Computed values

SevenNet-0 (machine-learned potential) gives Zr2O2TeS [Cm, No. 8] (remark: doubtful: it includes the strain energy of another functional's geometry) a mixing energy relative to ZrOTe and ZrOS in the P63mc structure of 23.22 meV per atom.